Simulation summary

Formula & Symmetry & Case & Method & Surface energy [J/m2] \\
\hline
ruthenium aluminum silicide (Ru₆AlSi₅) & Immm, no. 71 & (001) face, Ru₂Si₂-terminated, with Ru₂AlSi beneath & DFT (r2SCAN) & 1.9 \\
intermetallic RhCu₂ (101̄0) & P3̄m1, no. 164 & terminated by half a layer of Rh, with Cu beneath & DFT (r2SCAN) & 2.0 \\